At the r2SCAN meta-GGA level, rhombohedral Al7 Ni2 Y3 [R$\bar{3}$m, rhombohedral] shows a formation energy of -0.6 eV per atom.
According to r2SCAN meta-GGA, tetragonal Pt4 Rh1 [I4/m, tetragonal] has a formation energy of 0.0 eV per atom.
According to r2SCAN meta-GGA, trigonal Bi1 Cs3 O6 Sb2 [P$\bar{3}$m1, trigonal] has a formation energy of -1.6 eV per atom.
According to r2SCAN meta-GGA, rhombohedral O24 P6 Pb1 Ta3 [R3, rhombohedral] has a formation energy of -2.5 eV per atom.
According to r2SCAN+rVV10, monoclinic Ca12 N2 P5 [C2/m, monoclinic] has a formation energy of -1.1 eV per atom.
At the r2SCAN meta-GGA level, hexagonal Ba4 Si5 Zn3 [P$\bar{6}$m2, hexagonal] shows a formation energy of -0.4 eV per atom.
According to r2SCAN meta-GGA, cubic Ca3 Ir4 Si4 [I$\bar{4}$3m, cubic] has a formation energy of -1.0 eV per atom.
According to r2SCAN meta-GGA, tetragonal ordered LaFeGe$_{0.5}$Si$_{0.5}$ [P4mm, tetragonal] has a formation energy of -0.5 eV per atom.
According to r2SCAN meta-GGA, cubic Co6 La1 Y12 [Im$\bar{3}$, cubic] has a formation energy of 0.0 eV per atom.
According to r2SCAN meta-GGA, orthorhombic B6 Ta2 Ti3 [Cmmm, orthorhombic] has a formation energy of -1.0 eV per atom.
According to r2SCAN+rVV10, Cs4TlBr5 [I4] has a formation energy of -1.8 eV per atom.
According to r2SCAN meta-GGA, La2Ir4SbAs3 [P-4m2] has a formation energy of -0.8 eV per atom.
According to r2SCAN+rVV10, monoclinic C$_{10}$H$_{10}$N$_{4}$NiS$_{4}$ [C2/c, monoclinic] has a formation energy of 0.0 eV per atom.
According to r2SCAN+rVV10, monoclinic Cl3 N1 Se2 [P2$_{1}$/c, monoclinic] has a formation energy of -0.1 eV per atom.
At the r2SCAN+rVV10 level, tetragonal Ba1 K8 Se6 [I$\bar{4}$2m, tetragonal] shows a formation energy of -1.4 eV per atom.
According to r2SCAN meta-GGA, TeO2 [P-1] has a formation energy of -1.0 eV per atom. When TeO2 (P41212) is measured, the formation enthalpy is -77.75 kcal/mol (298 K).